Simulation summary

Ca2LiCdGa6 (space group P-4m2), 2 + 2 superlattice / HSE06 (remark: doubtful: it includes the strain energy of another functional's geometry) / ΔHf: -0.39 eV/atom
tetragonal EuFCl (space group P4/nmm) / r2SCAN / volume: 19.3 Å^3/atom